First-principles data

La2Al4O9 (space group Pbam) by DFT-r2SCAN → ΔEf -3.4 eV per atom
SrSiO₃ (space group No. 2) by DFT-r2SCAN → ΔEf -3.2 eV per atom; vs lab value: SrSiO3 (C2/c): formation enthalpy = -1633.9 kJ/mol, or -3.3868 eV/atom (298 K)
Nb₅Al₂C₃ (space group No. 166) by optB88-vdW → ΔEf -0.6 eV per atom
RbAu₃In₄ (space group No. 123) by DFT-r2SCAN → ΔEf -0.3 eV per atom
Na₁₂LiIn₆ (space group No. 148) by r2SCAN+rVV10 → ΔEf -0.1 eV per atom
LaMg₄Cu (space group No. 189) by DFT-r2SCAN → ΔEf -0.1 eV per atom
Sr₂AlSbO₆ (space group No. 225) by r2SCAN+rVV10 → ΔEf -2.9 eV per atom
La2Mn3FeSi4 (space group P-4m2) by DFT-r2SCAN → ΔEf -0.6 eV per atom
Hf₆PtAl₂ (space group No. 189) by DFT-r2SCAN → ΔEf -0.5 eV per atom
Mn₅GeSi₂ (space group No. 38) by DFT-r2SCAN → ΔEf -0.3 eV per atom
Ca2FeAlPO3 (space group P4/nmm) by DFT-r2SCAN → ΔEf -2.5 eV per atom
YMoB4 (space group Pbam) by r2SCAN+rVV10 → ΔEf -0.7 eV per atom
HfMo2O6 (space group P42/mnm) by DFT-r2SCAN → ΔEf -2.6 eV per atom
Tb₂Fe₃Al (space group No. 4) by DFT-r2SCAN → ΔEf -0.1 eV per atom
Mg4GeSi (space group R-3m) by DFT-r2SCAN → ΔEf -0.3 eV per atom
Ca₄CdTl₃ (space group No. 139) by DFT-r2SCAN → ΔEf -0.5 eV per atom